First-principles data

MgAgAs-type HoAuSn, +3% isotropic strain within the (001) plane
functional: r2SCAN
near-Fermi-level density of states (DOS, window half-width ≈ 0.2 eV): 1.718 states/eV per atom
Fermi-surface average of v$_{F}$: 1.072 10⁵ m/s
spin polarization near the Fermi level: -84.72 %
max. atomic spin moment m$_{s}$: 3.592 μB

Pb2Sn2S2TeSe (Pmm2)
functional: PBEsol
theoretical VBM–CBM gap: 0.00 eV

tetragonal In$_{6}$AlP$_{7}$ (I$\bar{4}$m2)
functional: LDA
m$_{e}$*: 0.08 m_0

hexagonal WSSe (P$\bar{6}$m2)
functional: PBE+D3(BJ)
atomic volume: 18.6 Å^3/atom

rhombohedral ordered AlAs$_{0.5}$Sb$_{0.5}$ (R3m)
functional: PBE
formation enthalpy: -0.29 eV/atom

monoclinic ordered Co$_{2}$Si$_{0.75}$Ge$_{0.25}$ (Pm)
functional: PBEsol
remark: doubtful: the average over energy may be far from the value at the Fermi level itself, and can even change the other way
near-Fermi-level density of states (DOS, window half-width ≈ 0.4 eV): 1.000 states/eV per atom

orthorhombic IrNi$_{5}$Cu$_{2}$Al$_{8}$ (Cmmm), uniaxial strain ε = +1.2% along [100]
functional: PBEsol
atomic volume: 12.3 Å^3/atom

La2Sb (I4/mmm), +1.6% biaxial strain in the (001) plane, other dimensions held
functional: PBE
near-Fermi-level density of states (DOS, window half-width ≈ 0.2 eV): 1.341 states/eV per atom
E$_{strained}$ − E$_{unstrained}$: 5.935 meV/atom
average in-plane normal stress (+ tensile, − compressive): 1.696 GPa

rhombohedral Li$_{4}$In$_{2}$GaSb (R$\bar{3}$m)
functional: rSCAN
near-Fermi-level density of states (DOS, window half-width ≈ 0.2 eV): 0.287 states/eV per atom

HfVS$_{4}$, two-dimensional (2D) nanosheet, +1.6% in-plane uniaxial strain perpendicular to the shortest lattice vector
functional: PBE
in-plane transverse strain: -0.258 %

monoclinic Cs$_{2}$Cu$_{2}$Cl$_{3}$Br$_{3}$ (Cm), uniaxial strain ε = +1.6% along [010]
functional: PBEsol
unit-cell edge length a: 12.53 Å
lattice constant b: 7.329 Å
length of lattice vector c: 6.170 Å
crystal density: 4.334 g/cc
average nearest-neighbor distance: 2.599 Å
distance from chlorine to the closest atom in its first coordination shell: 2.271 Å

ordered Cd$_{0.75}$Zn$_{0.25}$I$_{2}$, two-dimensional (2D) nanosheet
functional: r2SCAN
remark: doubtful
m$_{e}$*: 0.43 m_0